crystal	system	method	remark	result
a free-standing (001) film of 6 cation layers cut from antipolar orthorhombic (Pbca) HfO2	indexed on a 10.0 × 5.2 × 5.0 Å cell, at -3% biaxial strain, bare	r²SCAN+rVV10	the same calculation in HSE06 missed its lab check; the k-mesh can miss a band edge	ionisation energy I from bulk E_v (mean of top and bottom faces) 7.34 eV
substrate-free Hf0.5Zr0.5O2 film 6 cation layers thick, cut parallel to the (100) plane of the non-polar Pbcn crystal	indexing basis (a, b, c) = (4.9, 5.7, 5.2) Å, interleaved Hf and Zr planes, ε_∥ = -1.5% (biaxial), both faces bare	HSE06 on r²SCAN+rVV10 geometries	this method missed its lab check; it may have no barrier to the lower form; only metastable; the k-mesh can miss a band edge	E_vac − E_VBM(bulk) on the side with the higher vacuum level 9.15 eV; IP (bulk VBM, lower-vacuum-level side) 8.67 eV
vacuum-separated ZrO2 (110) slab containing 8 cation planes and constructed from the tetragonal structure (space group P42/nmc)	reference cell for hkl: 3.6 × 3.6 × 5.2 Å, adsorbate loading per face: 2 H2O per 26 Å²	HSE06 on r²SCAN+rVV10 geometries	this method missed its lab check; sensitive to the arrangement of H; the k-mesh can miss a band edge	ionisation energy I from bulk E_v (mean of top and bottom faces) 6.80 eV